tetragonal AgPdY₂ (space group P4/mmm), (110) biaxial strain, ε = +2% / HSE06 / lowest optical phonon at the zone centre (negative if imaginary): 70.72 cm⁻¹
monoclinic CdMgSeS (space group Pc) / optPBE-vdW / mean electron effective mass: 0.17 m_e